crystal  space group  case  functional  remark  result
ReBaF6  R-3m  Mn-on-Re substitution, 1 out of 8  DD-r2SCANH  -  calculated energy of the lowest unoccupied state relative to the highest occupied state 4.623 eV; net spin magnetic moment per cell 24 μB; highest spin magnetic moment among all atomic sites 2.760 μB
HfTaB4  P6/mmm  Zr substituting for Hf, 1 in 4  PBEsol  doubtful  N(E) within ~0.4 eV of EF 0.231 states/eV per atom
RhNb4Ti4  I4/mmm  -  HSE06  -  calculated Eg 0.00 eV
Ni4Co3W  I4/mmm  Mn-on-Co substitution (next to 4 Co and 8 Ni), 1 out of 12  PBEsol  -  N(E) within ~0.4 eV of EF 1.107 states/eV per atom; spin polarization near the Fermi level -27.74 %; net spin magnetic moment per cell 18.65 μB; highest spin magnetic moment among all atomic sites 2.994 μB
NbAsTe  C2/m  -  LDA  -  N(E) within ~0.4 eV of EF 0.654 states/eV per atom
Ga2SeS  R-3m  As substituting for S, 1 in 8  r2SCAN+D3(BJ)  -  lattice parameter along the a axis 3.710 angstrom; c lattice constant 46.46 angstrom; ⟨dNN⟩ (dopant site, 3-fold coordination) 2.390 angstrom; change in cell volume per atom -0.027 %
ordered Hf0.5Ti0.5Se2  P-3m1  -  LDA  -  calculated energy of the lowest unoccupied state relative to the highest occupied state 0.000 eV
AgAuHf  P4/nmm  -  r2SCAN  -  N(E) within ~0.2 eV of EF 0.448 states/eV per atom